Ga5As4 (I-4m2)
functional: r²SCAN+rVV10
formation energy from the elements: -0.35 eV atom⁻¹

(10$\bar{1}$)-oriented Sc$_6$Nb$_2$C$_7$ surface (C2)
functional: r²SCAN
surface energy γ: 1.67 J m⁻²

La$_2$Mo$_3$S$_{12}$ (P$\bar{4}$2$_1$m)
functional: r²SCAN
formation energy from the elements: -0.93 eV atom⁻¹

Rh2ZnIn (Fm-3m)
functional: r²SCAN+rVV10
formation energy from the elements: -0.51 eV atom⁻¹